When Ag3AuCu2Sn2 (space group Amm2) is calculated with PBE+D3, the DOS near EF (about ±0.2 eV) is 0.269 states/eV per atom. We ran DFT (PBE) on GeTi3C3Sn (space group Pm) (remark: doubtful) and found that its DOS near EF (about ±0.2 eV) is 0.210 states/eV per atom. We ran r2SCAN meta-GGA on NiCu (space group P-6m2) (remark: doubtful) and found that its DOS near EF (about ±0.2 eV) is 0.770 states/eV per atom. We ran DFT (PBE) on LiMg2 (space group P-3m1) (uniaxial [11-20] strain of +2.25%) and found that its DOS near EF (about ±0.2 eV) is 0.406 states/eV per atom.